Calculated properties

Calculations on a vacancy on the hafnium sublattice in monoclinic hafnium oxide with r²SCAN (remark: the host may rearrange around v_Hf(-1)) yield a metastable (−/2−) thermodynamic transition level above the valence band edge of 1.30 eV.